formula  symmetry  case  functional  average DOS within approximately ±0.4 eV of the Fermi level [states/eV per atom]
yttrium chromium carbide (Y<sub>2</sub>Cr<sub>2</sub>C<sub>3</sub>)  #12  N substitutional on C (N<sub>C</sub>) (3-fold site), 1-in-12 replacement  OFR2  0.613
intermetallic La<sub>2</sub>Ir<sub>4</sub>CuGa<sub>3</sub>  #115  neutral La on the Ga site (La<sub>Ga</sub>) (4-fold site), 30-atom supercell  vdW-DF  0.427
intermetallic PtIn<sub>5</sub> (100) surface  #11  slab thickness = 12.5 Å  DFT (PBEsol)  0.432
titanium molybdenum telluride (TiMoTe<sub>4</sub>)  #164  -  SCAN  0.306